DFT results

Formula	System	Functional	Remark	Segregation energy from the ninth atomic layer to the sixth atomic layer (negative if favourable) [eV]
clean Si(001)-2×1, strained by +1.5% in its plane	neutral P atom on Si's site, 2.44 nm² cell	RPBE//r²SCAN+rVV10	r2SCAN+rVV10 missed its lab check; the reference's carrier lies at the surface, so it depends on that one's depth	-0.11